DFT results

DFT-r2SCAN gives Al2 B2 F2 O6 Sn1 [I41/amd] an electron eff. mass (ab plane) of 1.5 mₑ and an electron effective mass along the c axis of 1.2 mₑ.
r2SCAN+rVV10 predicts that C15H13KN2OS2 [P-1] has a stiffness matrix element C45 of 1.8 GPa, a stiffness matrix element C46 of -0.7 GPa and a stiffness matrix element C56 of 0.2 GPa.
r2SCAN+rVV10 predicts that Ba2 Ga1 S5 Sc1 [Cmc21] has a density of states effective mass for electrons of 0.77 mₑ, an effective density of states for electrons at T = 300 K of 1.7e+19 cm^-3, an energy offset of the second conduction band from the first of 0.02 eV, a hole effective mass of 1.9 mₑ, a hole DOS mass m_dh of 2.9 mₑ and a VB effective density of states at 300 K of 1.2e+20 cm^-3.
DFT-r2SCAN gives Au2 Sr3 Zn3 [Cmcm] a wavelength of the dip in R(λ) of 420 nm and a reflectivity at the dip of 50 %.